First-principles data

We ran LAK + Boltzmann transport on thin melt-quenched TiN film on fcc Ir(110) (45 atoms/nm² layer, averaged over 2 samples, 125 Å² surface cell) (remark: the same calculation in r2SCAN missed its lab check; a learned potential made the layer; so thin a layer can crystallize, which makes the result depend on the cell) and found that its drift-momentum loss fraction 1 − p on electron scattering (specular = 0) is 0.655, its surface-scattering contribution to the resistivity–thickness product per surface, thick-film limit, averaged over current directions is 4.64 μΩ cm nm, its Δρ·d per surface, thick-film limit, I ∥ [1-10] is 3.66 μΩ cm nm and its Δρ·d per surface, thick-film limit, I ∥ [001] is 5.63 μΩ cm nm. When the gas-phase DEA channel NbF5(AsH3) + e⁻ → NbF4(AsH3)⁻ (as loosely bound fragments) + F is calculated with ωB97M-V//ωB97X-D3(BJ) (remark: not checked against measurements; a ground state's spin is unsure), the Eth (thermochemical, 0 K) is 3.76 eV. When an O atom (neighbours Zn at 1.85 Å (which has 3 O), In at 2.07 Å (4 O), In at 2.17 Å (6 O); 3.17 Å from the defect) at an O vacancy (charge +1; the missing O was bonded to 1 In, 1 Ga and 1 Zn; nearest metals Ga at 1.6 Å, In at 2.3 Å, Zn at 2.6 Å, Ga at 3.4 Å and Zn at 3.5 Å) in a-InGaZnO (In:Ga:Zn = 2:1:1) is calculated with LAK on r2SCAN geometries (remark: a learned potential made the glass; this form is never the stable one in HSE06), the spin-up minus spin-down s-electron count in the atomic PAW sphere is 0.004 electrons and the atomic p spin population (PAW sphere) is 0.068 electrons. We ran PBEsol on rescaled r2SCAN geometries (VASP) on Ca on Ga's site at the intrinsic stacking fault on (111) in GaP (F-43m) (charge -1) (remark: not checked against measurements; uncertain by about 0.005 eV from the potential step across the fault) and found that its dopant segregation energy at the site closest to the fault plane, taken from the side of the polar fault with the lower dopant energy, negative values meaning segregation is favored is -0.169 eV. When carbon substituting for silicon with added hydrogen close to the interface of SiO2 with the (0001) and (000-1) faces of 4H-SiC (0.8 Å inside 4H-SiC from interface 1, SiO2/4H-SiC on the (0001) Si face) is calculated with HSE06 (remark: one site in one model; includes a wider rearrangement of the stack; its depth differs with its charge; the passivant doesn't stay bonded at the defect; not checked against measurements), the binding energy with respect to atomic H (positive = exothermic binding), q = +1 → +1 is 3.82 eV. We ran scalar-relativistic ωB97M-V on a pair of neutral Ni and Pb atoms in vacuum (lowest electronic state found, unrestricted calculation) (remark: unlike r2SCAN's) and found that its N↑ − N↓ at 2.2 Å separation is 2. When AlMe2(OiPr) adsorbed on bare Rh(111) (non-dissociative adsorption, θ = 1.01 nm⁻²) is calculated with r2SCAN+rVV10 (remark: partly dissociated, with a bond stretched by over 18%; at best metastable, as a reacted form is lower in r2SCAN+rVV10), the E_def,surf is 0.22 eV, the adsorbate preparation energy is 2.55 eV, the interaction energy between the deformed adsorbate and the deformed surface is -5.50 eV and the dispersion component of the adsorption energy from the nonlocal correlation functional is -0.77 eV. When the gas-phase dissociative electron attachment e⁻ + RhCp(py) → Rh(py) + Cp⁻ (py: pyridine) is calculated with r2SCAN-D4//ωB97X-D3(BJ) (remark: not checked against measurements), the Eth (thermochemical, 0 K) is 2.15 eV.